Calculated properties

r²SCAN+rVV10 predicts that KPrSiSe4 (space group P2_1) has a rms displacement along one axis at 298 K (K) of 0.172 Å, a rms displacement along one axis at 298 K (Pr) of 0.115 Å, a rms displacement along one axis at 298 K (Si) of 0.111 Å and a rms displacement along one axis at 298 K (Se) of 0.126 Å.